Relaxed structures from a DFT study of these cases:
- a Ga vacancy with added 3 H near the interface of amorphous Al2O3 on amorphous InGaZnO4
- a Ga vacancy near the interface of amorphous Al2O3 on amorphous InGaZnO4

They can include metastable forms and reference structures, such as a clean host or a free molecule. Learned potentials proposed many of the starting structures, and made any amorphous part.

A periodic cell (Al52Ga19H3In20O158Zn20, charge +4), relaxed in r2SCAN:
272
Lattice="11 0 0 0 11 0 0 0 25.6374" pbc="T T T"
O 7.577 9.468 0.242
Ga 8.294 3.735 0.254
O 0.285 9.907 0.252
In 2.586 3.939 0.493
Zn 6.936 0.225 0.723
Zn 3.552 0.525 0.687
O 5.697 7.164 0.662
Ga 5.687 5.27 1.089
O 8.969 5.294 1.095
In 3.565 7.496 1.099
In 9.415 9.09 1.064
O 5.85 3.223 1.186
In 10.956 6.139 1.153
O 1.391 7.711 1.151
O 3.837 5.368 1.355
O 9.109 2.759 1.636
Zn 0.031 2.882 1.644
O 3.34 9.8 1.618
O 0.384 0.962 1.745
O 3.072 2.191 1.653
Zn 1.461 9.63 1.865
O 0.908 4.489 2.193
O 5.814 0.297 2.389
O 9.619 7.52 2.538
O 8.764 10.628 2.456
Ga 5.778 2.13 2.597
O 6.379 5.546 2.891
Zn 8.424 5.814 2.944
Ga 10.347 0.296 3.095
O 4.274 7.678 3.12
Ga 2.814 2.021 3.447
Zn 8.833 2.867 3.535
O 0.364 9.717 3.508
In 4.257 9.886 3.511
O 1.034 6.735 3.752
O 7.131 2.122 3.867
O 4.564 2.705 3.906
Zn 4.934 4.705 3.955
Ga 1.299 4.883 3.982
Ga 10.684 7.976 3.992
In 7.337 10.921 4.138
O 2.884 0.363 4.186
O 9.327 4.562 4.243
Zn 2.85 7.125 4.298
In 6.01 7.319 4.322
O 1.609 3.019 4.369
O 10.078 1.473 4.489
O 6.002 9.374 4.477
O 3.167 5.201 4.582
Zn 1.571 10.184 5.038
O 7.887 6.897 5.058
O 2.931 8.828 5.144
Ga 5.649 2.416 5.518
O 8.72 10.062 5.485
Zn 0.085 2.945 5.64
O 6.105 4.25 5.585
O 10.576 8.111 5.795
O 6.462 0.854 5.93
O 0.795 4.913 5.911
In 8.292 4.998 5.963
O 4.986 6.825 6.146
In 2.73 4.063 6.395
In 9.726 0.546 6.482
O 4.072 2.359 6.609
In 8.591 8.264 6.638
O 0.783 10.749 6.727
Zn 0.24 6.541 6.753
O 9.647 2.655 7.007
In 3.802 8.275 6.991
Zn 2.66 0.922 7.093
O 1.431 2.531 7.169
Zn 5.621 5.379 7.316
O 4.045 10.371 7.349
O 9.357 6.291 7.419
O 1.685 7.684 7.628
In 6.258 10.797 7.672
O 7.381 4.445 7.784
O 6.957 8.801 7.876
Ga 0.755 9.299 7.906
O 8.344 0.43 8.101
O 3.943 4.539 8.075
In 8.012 2.541 8.516
O 10.008 9.073 8.55
O 6.002 1.889 8.632
Ga 4.327 2.692 8.554
In 0.125 3.01 8.735
Zn 8.467 5.5 9.023
O 3.224 1.181 9.111
O 4.054 8.295 9.139
O 5.823 6.127 9.183
Ga 3.751 10.225 9.258
O 1.836 9.771 9.384
O 10.838 1.109 9.524
Zn 2.194 7.517 9.61
O 9.365 3.811 9.66
In 6.179 8.155 9.754
O 5.575 10.403 9.818
In 9.255 10.894 9.929
Ga 9.851 7.934 10.048
Zn 1.538 0.55 10.112
O 1.536 3.805 10.051
Ga 4.464 5.31 10.094
O 0.319 6.911 10.221
O 8.237 7.032 10.204
O 4.447 3.426 10.369
Zn 6.01 1.285 10.524
O 7.979 1.471 10.563
O 2.895 6.092 10.704
Ga 2.823 2.993 11.169
O 9.677 9.36 11.253
In 0.782 5.286 11.395
H 3.704 8.729 11.518
O 2.157 1.403 11.699
O 3.368 9.619 11.729
In 9.104 2.706 11.772
O 5.479 5.871 11.903
O 5.991 8.474 11.928
H 2.974 5.143 11.98
Zn 7.683 6.29 11.979
H 5.193 6.807 12.008
O 5.216 1.192 12.236
O 10.842 3.624 12.279
Zn 5.217 10.271 12.319
O 8.168 4.525 12.4
O 2.929 4.31 12.541
O 10.149 0.992 12.768
Ga 0.962 1.192 13.061
Ga 9.825 8.944 13.051
O 8.367 7.712 13.233
O 0.6 8.277 13.294
Ga 2.359 9.1 13.278
Zn 4.539 4.97 13.445
O 3.441 7.541 13.427
O 0.576 5.595 13.493
Ga 5.981 1.986 13.658
O 7.849 2.161 13.712
Ga 6.714 8.41 13.719
O 1.612 10.701 13.908
O 5.949 3.8 13.951
Al 0.092 3.997 14.084
Al 7.797 4.051 14.072
O 6.339 10.182 14.055
O 1.061 2.517 14.275
Al 0.696 6.969 14.507
O 9.551 9.907 14.57
In 9.341 1.021 14.794
O 9.46 3.814 14.847
O 7.502 5.575 15.035
O 3.238 9.254 15.116
O 5.818 7.619 15.234
O 4.211 5.711 15.275
Al 3.75 7.526 15.27
O 5.386 1.453 15.36
O 10.294 7.211 15.527
O 2.051 6.764 15.572
Al 2.022 10.427 15.658
Al 6.234 10.919 15.658
O 3.136 3.415 15.794
Al 5.888 5.746 15.866
Al 1.465 2.533 16.041
O 0.724 4.289 15.968
Al 2.498 5.059 16.024
Al 8.74 6.47 15.99
Al 9.916 8.94 16.015
O 7.874 0.307 16.219
O 2.3 1.009 16.282
O 10.585 1.887 16.424
Al 4.656 2.767 16.39
O 8.297 8.206 16.376
O 0.534 9.648 16.357
Al 9.832 3.563 16.66
O 5.796 4.12 16.745
O 5.603 9.745 16.801
Al 6.624 8.237 16.941
O 8.118 2.818 17.234
O 8.981 5.162 17.192
O 3.986 7.654 17.258
O 6.679 6.405 17.4
Al 7.32 4.339 17.62
O 2.783 10.159 17.654
Al 7.943 1.156 17.771
O 2.52 5.239 17.798
Al 4.246 9.297 17.83
O 4.344 1.95 17.906
O 1.584 2.596 18.026
Al 2.687 1.069 18.123
Al 1.027 9.586 18.075
Al 2.789 6.879 18.328
O 10.374 3.524 18.475
O 6.529 0.549 18.645
Al 10.94 1.791 18.636
Al 1.216 4.298 18.645
O 1.42 7.942 18.554
O 10.243 9.098 18.571
O 9.379 0.816 18.74
O 6.827 8.52 18.726
O 0.938 0.214 18.814
O 0.171 5.741 18.954
Al 9.486 5.034 19.222
Al 7.249 6.797 19.16
O 7.515 4.748 19.334
Al 10.737 7.452 19.261
O 8.999 6.833 19.36
Al 5.157 1.535 19.454
O 4.595 9.345 19.622
Al 9.51 10.305 19.654
Al 6.427 9.986 19.79
O 3.381 0.905 19.863
O 3.516 6.728 19.931
O 1.941 4.23 20.336
O 0.49 1.921 20.436
O 5.998 6.405 20.368
O 6.004 2.822 20.456
O 8.031 10.201 20.528
Al 1.021 0.199 20.711
Al 4.883 7.777 20.746
Al 6.19 4.633 20.793
O 5.601 0.366 20.875
O 2.131 9.766 20.852
Al 3.816 10.512 20.934
O 9.787 4.692 20.956
Al 3 5.471 21.046
O 0.159 7.469 21.004
O 10.501 10.34 21.071
Al 1.348 2.99 21.48
O 6.225 8.801 21.471
O 4.415 4.596 21.67
Al 6.61 1.668 21.816
Al 0.07 5.744 21.841
Al 1.724 8.209 21.797
O 3.643 8.193 22.026
O 1.835 6.293 22.109
O 8.278 2.33 22.242
Al 7.623 9.629 22.15
O 7.209 4.852 22.31
Al 8.87 4.152 22.396
O 1.031 0.473 22.525
O 2.732 2.446 22.502
O 0.489 3.988 22.634
O 3.906 10.924 22.76
Al 4.171 3.368 22.933
Al 10.636 10.244 22.87
O 7.031 0.117 23.036
O 9.091 9.073 22.989
O 5.634 2.389 23.143
O 9.806 5.947 23.092
Al 2.502 0.842 23.313
O 0.797 8.86 23.278
Al 6.609 5.749 23.722
O 5.043 6.429 23.662
Al 4.166 7.912 23.665
Al 9.291 7.464 23.773
Al 5.38 10.829 23.76
Al 8.683 1.661 23.857
O 10.017 0.516 24.178
O 9.331 3.528 24.188
O 7.598 7.156 24.215
Al 0.118 3.917 24.328
O 5.382 9.12 24.264
O 4.078 3.473 24.699
O 2.838 8.033 24.782
O 2.161 0.517 24.97
Al 5.719 2.628 25.038
Al 1.058 8.396 25.026
O 6.704 4.597 25.104
O 7.53 1.952 25.208
O 1.007 5.139 25.214
O 10.279 7.658 25.241
Al 6.571 8.211 25.218
O 5.217 0.801 25.256
O 0.597 2.566 25.351
Al 0.453 0.734 25.501

A periodic cell (Al52Ga19H3In20O158Zn20), relaxed in r2SCAN:
272
Lattice="11 0 0 0 11 0 0 0 25.6374" pbc="T T T"
O 7.587 9.482 0.215
O 0.289 9.918 0.245
Ga 8.305 3.751 0.312
In 2.578 3.945 0.487
Zn 6.95 0.247 0.695
Zn 3.564 0.53 0.682
O 5.716 7.186 0.661
Ga 5.697 5.298 1.083
O 8.97 5.331 1.088
In 3.584 7.512 1.086
O 1.395 7.715 1.129
In 9.417 9.088 1.062
O 5.856 3.222 1.178
In 10.948 6.146 1.163
O 3.842 5.384 1.303
O 3.079 2.198 1.633
O 9.081 2.668 1.617
Zn 10.983 2.893 1.64
O 3.339 9.803 1.594
O 0.4 0.972 1.743
Zn 1.463 9.628 1.86
O 0.921 4.477 2.17
O 5.803 0.278 2.34
O 9.619 7.536 2.544
O 8.782 10.596 2.47
Ga 5.789 2.107 2.577
O 6.388 5.553 2.875
Zn 8.433 5.802 2.949
Ga 10.357 0.305 3.088
O 4.283 7.692 3.101
Ga 2.824 2.019 3.429
Zn 8.825 2.877 3.517
O 0.374 9.72 3.499
In 4.258 9.873 3.498
O 1.033 6.731 3.703
O 7.147 2.063 3.83
O 4.578 2.673 3.885
Zn 4.979 4.683 3.983
Ga 1.323 4.885 3.955
Ga 10.697 7.975 3.995
O 2.87 0.347 4.136
In 7.366 10.909 4.156
O 1.61 3.008 4.347
O 9.306 4.554 4.272
Zn 2.857 7.123 4.294
In 6.01 7.317 4.322
O 10.078 1.461 4.491
O 3.187 5.188 4.538
O 6.012 9.381 4.459
Zn 1.579 10.174 5.04
O 7.887 6.906 5.071
O 2.943 8.831 5.153
Ga 5.673 2.402 5.519
O 6.145 4.208 5.542
O 8.725 10.051 5.532
Zn 0.06 2.974 5.631
O 10.608 8.119 5.792
O 0.81 4.912 5.866
O 6.536 0.867 5.954
In 8.23 4.987 5.99
O 5.008 6.83 6.144
In 2.743 4.022 6.334
In 9.736 0.554 6.504
O 4.08 2.303 6.56
Zn 0.248 6.524 6.736
In 8.62 8.239 6.683
O 0.791 10.742 6.725
O 9.648 2.648 7.008
In 3.839 8.284 6.987
Zn 2.671 0.933 7.075
O 1.416 2.521 7.137
O 4.101 10.386 7.31
Zn 5.583 5.403 7.405
O 9.382 6.28 7.413
O 1.704 7.672 7.623
In 6.309 10.812 7.704
O 7.37 4.451 7.831
O 6.979 8.806 7.927
Ga 0.765 9.288 7.899
O 3.916 4.506 7.97
O 8.385 0.422 8.153
In 8.034 2.563 8.524
Ga 4.339 2.749 8.534
O 6.012 1.91 8.621
O 10.057 9.016 8.6
In 0.191 3.037 8.767
Zn 8.505 5.509 9.05
O 3.243 1.211 9.074
O 4.066 8.358 9.141
Ga 3.787 10.286 9.198
O 5.829 6.16 9.255
O 1.87 9.8 9.348
O 10.868 1.112 9.516
Zn 2.213 7.55 9.578
O 9.414 3.796 9.66
In 6.179 8.154 9.818
O 5.578 10.459 9.844
O 1.639 3.861 9.997
In 9.289 10.912 10
Zn 1.577 0.567 10.107
Ga 9.947 7.878 10.125
O 8.306 7.024 10.26
O 4.51 3.443 10.37
O 0.461 6.899 10.364
Zn 6.018 1.369 10.537
Ga 4.802 5.313 10.489
O 7.997 1.501 10.585
O 3.105 6.261 10.793
Ga 2.867 3.043 11.21
O 9.764 9.356 11.283
H 3.608 8.898 11.369
In 1.051 5.223 11.555
O 2.176 1.421 11.681
In 9.184 2.775 11.736
H 3.257 6.64 11.686
O 3.303 9.723 11.776
Zn 7.578 6.226 12.004
O 5.924 8.562 11.958
O 5.614 5.808 12.057
O 5.208 1.261 12.257
O 10.99 3.527 12.292
Zn 5.226 10.354 12.304
O 8.232 4.496 12.432
O 2.818 4.264 12.571
O 10.122 0.98 12.739
H 4.339 7.643 12.829
Ga 0.937 1.27 13.013
Ga 9.829 8.953 13.087
O 8.368 7.733 13.228
O 3.489 7.461 13.282
Ga 2.321 9.165 13.303
Zn 4.44 4.892 13.363
O 0.62 8.274 13.357
O 0.418 5.608 13.559
Ga 5.96 2.02 13.708
O 7.815 2.14 13.748
Ga 6.722 8.429 13.691
O 1.569 10.768 13.909
O 5.923 3.819 14.076
Al 0.076 3.958 14.085
Al 7.796 4.025 14.066
O 6.35 10.196 14.07
O 0.984 2.458 14.364
Al 0.631 6.963 14.572
O 9.559 9.921 14.604
In 9.357 1.053 14.783
O 9.456 3.723 14.873
O 7.535 5.569 15.027
O 3.151 9.21 15.046
O 5.782 7.61 15.19
O 4.19 5.703 15.278
Al 3.743 7.51 15.274
O 5.367 1.431 15.397
O 2.058 6.752 15.517
O 10.27 7.238 15.625
Al 2.005 10.441 15.643
Al 6.252 10.918 15.668
O 3.124 3.401 15.815
Al 5.885 5.665 15.781
O 0.717 4.281 16.009
Al 2.507 5.054 16.015
Al 8.696 6.492 16.041
Al 1.46 2.523 16.084
Al 9.886 8.975 16.08
O 7.889 0.303 16.235
O 2.303 1 16.312
Al 4.644 2.757 16.406
O 8.244 8.239 16.368
O 0.531 9.666 16.366
O 10.581 1.865 16.524
Al 9.83 3.55 16.682
O 5.776 4.107 16.78
O 5.572 9.737 16.777
Al 6.563 8.21 16.907
O 8.966 5.143 17.192
O 8.099 2.808 17.26
O 6.684 6.387 17.346
O 3.971 7.662 17.254
Al 7.308 4.333 17.623
O 2.784 10.158 17.679
Al 7.933 1.148 17.785
O 2.525 5.248 17.791
Al 4.24 9.299 17.839
O 4.335 1.949 17.932
O 1.589 2.602 18.048
Al 2.679 1.062 18.142
Al 1.038 9.592 18.076
Al 2.776 6.882 18.333
O 10.363 3.526 18.494
O 1.411 7.949 18.547
O 10.226 9.105 18.541
O 6.513 0.526 18.642
Al 10.923 1.79 18.607
Al 1.192 4.321 18.626
O 6.765 8.497 18.699
O 0.92 0.216 18.817
O 9.356 0.818 18.77
O 0.153 5.758 18.892
Al 7.232 6.788 19.136
Al 9.492 5.056 19.207
O 7.498 4.751 19.331
O 8.973 6.844 19.32
Al 10.727 7.448 19.266
Al 5.152 1.516 19.47
O 4.579 9.34 19.629
Al 9.507 10.299 19.652
Al 6.41 9.965 19.785
O 3.372 0.892 19.884
O 3.494 6.735 19.939
O 1.915 4.252 20.33
O 5.98 6.393 20.345
O 0.48 1.925 20.43
O 6.021 2.805 20.454
O 8.02 10.163 20.507
Al 1.001 0.211 20.711
Al 4.874 7.764 20.746
Al 6.184 4.628 20.785
O 2.093 9.765 20.845
O 5.597 0.352 20.876
O 9.794 4.717 20.94
Al 3.785 10.477 20.944
O 0.133 7.491 20.996
Al 2.978 5.48 21.061
O 10.474 10.372 21.078
Al 1.323 3.009 21.465
O 6.224 8.779 21.461
O 4.406 4.577 21.634
Al 6.62 1.66 21.821
Al 0.077 5.794 21.81
Al 1.686 8.184 21.774
O 3.636 8.242 22.007
Al 7.612 9.617 22.138
O 8.287 2.341 22.249
O 1.848 6.286 22.151
O 7.212 4.859 22.302
Al 8.895 4.196 22.387
O 1.022 0.479 22.528
O 2.715 2.462 22.491
O 0.461 3.981 22.632
O 3.889 10.937 22.758
Al 4.165 3.373 22.915
Al 10.631 10.25 22.869
O 7.006 0.103 23.009
O 9.082 9.081 22.99
O 5.631 2.401 23.127
O 9.809 5.949 23.088
Al 2.49 0.862 23.306
O 0.788 8.866 23.277
O 5.043 6.438 23.603
Al 4.16 7.906 23.639
Al 6.597 5.757 23.712
Al 5.368 10.829 23.746
Al 9.294 7.467 23.766
Al 8.722 1.725 23.873
O 10.019 0.536 24.185
O 9.33 3.547 24.202
O 7.596 7.165 24.196
Al 0.116 3.94 24.327
O 5.375 9.122 24.252
O 4.072 3.475 24.682
O 2.843 8.047 24.769
O 2.162 0.538 24.966
Al 5.726 2.646 25.024
Al 1.059 8.401 25.017
O 6.702 4.603 25.098
O 5.21 0.812 25.23
O 7.519 1.955 25.182
O 1.004 5.158 25.21
O 10.277 7.672 25.233
Al 6.571 8.22 25.206
O 0.597 2.583 25.346
Al 0.458 0.748 25.508

A periodic cell (Al52Ga19H3In20O158Zn20), relaxed in r2SCAN:
272
Lattice="11 0 0 0 11 0 0 0 25.6374" pbc="T T T"
O 7.586 9.481 0.215
O 0.293 9.919 0.247
Ga 8.309 3.747 0.311
In 2.581 3.942 0.486
Zn 6.957 0.248 0.694
Zn 3.569 0.528 0.681
O 5.721 7.186 0.673
Ga 5.699 5.294 1.078
O 8.972 5.324 1.095
In 3.585 7.506 1.084
O 1.397 7.716 1.134
In 9.418 9.09 1.053
O 5.858 3.22 1.179
In 10.949 6.146 1.164
O 3.845 5.378 1.312
O 3.085 2.195 1.635
O 9.084 2.66 1.617
Zn 10.987 2.893 1.645
O 3.343 9.804 1.597
O 0.407 0.971 1.749
Zn 1.466 9.63 1.86
O 0.921 4.477 2.175
O 5.812 0.281 2.347
O 9.621 7.537 2.535
O 8.78 10.6 2.462
Ga 5.783 2.11 2.581
O 6.38 5.543 2.876
Zn 8.43 5.807 2.949
Ga 10.354 0.303 3.087
O 4.266 7.684 3.102
Ga 2.813 2.013 3.426
Zn 8.822 2.872 3.51
O 0.375 9.721 3.5
In 4.249 9.868 3.503
O 1.028 6.723 3.712
O 7.138 2.077 3.842
O 4.565 2.671 3.889
Zn 4.957 4.682 3.969
Ga 1.315 4.878 3.964
Ga 10.698 7.976 3.983
O 2.868 0.346 4.143
In 7.35 10.912 4.138
O 1.601 3.003 4.345
O 9.31 4.546 4.269
Zn 2.847 7.119 4.301
In 5.994 7.309 4.309
O 6.008 9.371 4.45
O 10.073 1.454 4.494
O 3.175 5.181 4.562
O 7.878 6.894 5.038
Zn 1.573 10.177 5.046
O 2.936 8.832 5.154
Ga 5.654 2.404 5.515
O 6.118 4.215 5.545
O 8.714 10.055 5.504
Zn 0.056 2.955 5.618
O 10.592 8.112 5.778
O 6.477 0.846 5.935
O 0.8 4.902 5.883
In 8.224 4.984 5.972
O 4.991 6.83 6.136
In 2.73 4.027 6.362
In 9.728 0.532 6.503
O 4.071 2.318 6.587
In 8.602 8.24 6.637
Zn 0.236 6.527 6.737
O 0.78 10.73 6.732
O 9.644 2.631 7.009
In 3.81 8.273 6.993
Zn 2.666 0.911 7.111
O 1.418 2.501 7.132
Zn 5.586 5.392 7.366
O 9.359 6.284 7.396
O 4.052 10.373 7.361
O 1.685 7.669 7.628
In 6.263 10.797 7.687
O 7.363 4.438 7.81
O 6.963 8.796 7.876
Ga 0.759 9.282 7.915
O 3.913 4.511 8.023
O 8.342 0.43 8.129
In 8.006 2.559 8.52
Ga 4.328 2.717 8.544
O 10.011 9.064 8.55
O 5.995 1.893 8.633
In 0.138 2.983 8.723
Zn 8.502 5.493 9.023
O 3.228 1.195 9.12
O 4.058 8.303 9.135
O 5.799 6.136 9.239
Ga 3.76 10.22 9.277
O 1.842 9.771 9.38
O 10.852 1.068 9.487
Zn 2.214 7.481 9.608
O 9.396 3.795 9.657
In 6.186 8.141 9.765
O 5.588 10.417 9.816
O 1.546 3.789 10.003
In 9.247 10.914 9.97
Zn 1.545 0.537 10.126
Ga 9.852 7.932 10.052
Ga 4.51 5.345 10.232
O 0.317 6.904 10.22
O 8.243 7.03 10.203
O 4.457 3.442 10.371
Zn 6.005 1.308 10.53
O 7.98 1.5 10.58
O 2.892 6.082 10.725
Ga 2.811 2.996 11.135
O 9.681 9.358 11.26
In 0.801 5.267 11.38
H 3.707 8.732 11.519
O 2.157 1.407 11.698
O 3.389 9.633 11.712
In 9.125 2.761 11.768
O 6.054 8.516 11.913
H 2.958 5.138 12.014
O 5.448 5.894 11.982
Zn 7.662 6.298 11.98
H 5.059 6.784 12.136
O 5.221 1.198 12.247
O 10.9 3.596 12.26
Zn 5.229 10.274 12.311
O 8.132 4.528 12.393
O 2.919 4.282 12.54
O 10.137 0.992 12.757
Ga 0.955 1.188 13.059
Ga 9.842 8.931 13.062
O 8.377 7.707 13.251
O 0.602 8.277 13.305
Ga 2.433 9.057 13.313
O 3.44 7.483 13.403
Zn 4.488 4.957 13.502
O 0.583 5.588 13.494
Ga 5.969 1.994 13.677
O 7.835 2.161 13.724
Ga 6.713 8.41 13.712
O 1.615 10.693 13.889
O 5.922 3.794 13.999
Al 0.097 3.982 14.05
Al 7.775 4.054 14.058
O 6.342 10.183 14.066
O 1.057 2.503 14.291
Al 0.718 6.963 14.503
O 9.55 9.911 14.573
In 9.339 1.03 14.784
O 9.464 3.81 14.827
O 7.496 5.569 15.042
Al 3.71 7.527 15.21
O 5.835 7.618 15.236
O 3.214 9.263 15.151
O 4.199 5.716 15.32
O 5.375 1.446 15.381
O 10.294 7.211 15.511
O 2.031 6.759 15.615
Al 2.009 10.429 15.643
Al 6.231 10.916 15.664
O 3.129 3.417 15.804
Al 5.88 5.752 15.876
Al 1.459 2.527 16.05
O 0.714 4.277 15.991
Al 8.741 6.472 15.98
Al 9.922 8.936 16.009
Al 2.494 5.067 16.051
O 7.873 0.308 16.22
O 2.285 1 16.296
O 10.575 1.882 16.435
Al 4.652 2.775 16.402
O 8.302 8.207 16.383
O 0.524 9.659 16.374
Al 9.847 3.572 16.647
O 5.787 4.126 16.775
O 5.603 9.746 16.808
Al 6.618 8.235 16.936
O 8.112 2.818 17.221
O 8.98 5.159 17.175
O 3.997 7.647 17.279
O 6.685 6.406 17.402
Al 7.329 4.342 17.616
O 2.778 10.175 17.714
Al 7.938 1.162 17.768
O 2.538 5.228 17.822
Al 4.23 9.293 17.814
O 4.333 1.954 17.919
O 1.578 2.599 18.036
Al 2.675 1.061 18.134
Al 1.032 9.589 18.092
Al 2.787 6.88 18.332
O 10.361 3.522 18.475
O 6.525 0.555 18.643
Al 10.93 1.8 18.634
Al 1.201 4.314 18.646
O 1.421 7.945 18.557
O 10.25 9.104 18.599
O 9.365 0.824 18.748
O 6.83 8.525 18.72
O 0.914 0.224 18.825
O 0.163 5.75 18.907
Al 9.501 5.051 19.219
Al 7.258 6.806 19.157
O 7.521 4.738 19.332
Al 10.742 7.447 19.287
O 8.993 6.834 19.352
Al 5.152 1.529 19.463
O 4.597 9.344 19.618
Al 9.511 10.314 19.661
Al 6.42 9.984 19.782
O 3.373 0.907 19.883
O 3.504 6.735 19.946
O 1.927 4.246 20.344
O 5.997 6.399 20.35
O 0.484 1.935 20.44
O 6.02 2.812 20.455
O 8.023 10.207 20.521
Al 1.007 0.215 20.716
Al 4.883 7.773 20.738
Al 6.196 4.632 20.782
O 2.101 9.77 20.848
O 5.597 0.36 20.873
O 9.814 4.701 20.949
Al 3.795 10.486 20.933
O 0.148 7.485 21.016
Al 2.99 5.482 21.067
O 10.475 10.392 21.091
Al 1.336 3.007 21.48
O 6.235 8.786 21.463
O 4.42 4.584 21.641
Al 6.623 1.663 21.818
Al 0.093 5.788 21.822
Al 1.7 8.184 21.779
O 3.646 8.241 22.008
Al 7.62 9.627 22.139
O 1.864 6.283 22.165
O 8.291 2.342 22.25
O 7.221 4.86 22.303
Al 8.901 4.193 22.39
O 1.031 0.489 22.533
O 2.73 2.461 22.498
O 0.478 3.982 22.646
O 3.898 10.935 22.756
Al 4.176 3.378 22.917
Al 10.639 10.255 22.874
O 7.011 0.108 23.016
O 9.088 9.082 22.992
O 5.64 2.404 23.13
O 9.815 5.944 23.093
Al 2.502 0.86 23.309
O 0.799 8.874 23.281
O 5.051 6.437 23.623
Al 4.165 7.904 23.639
Al 6.605 5.755 23.713
Al 5.374 10.825 23.747
Al 9.299 7.466 23.763
Al 8.721 1.719 23.872
O 10.024 0.537 24.19
O 9.335 3.542 24.206
O 7.603 7.162 24.201
Al 0.119 3.94 24.335
O 5.377 9.12 24.256
O 4.079 3.477 24.686
O 2.847 8.043 24.771
O 2.167 0.537 24.968
Al 5.731 2.643 25.025
Al 1.064 8.401 25.018
O 6.708 4.601 25.1
O 5.214 0.81 25.232
O 7.522 1.953 25.185
O 1.007 5.159 25.217
O 10.283 7.671 25.231
Al 6.572 8.214 25.207
O 0.605 2.584 25.354
Al 0.463 0.749 25.51
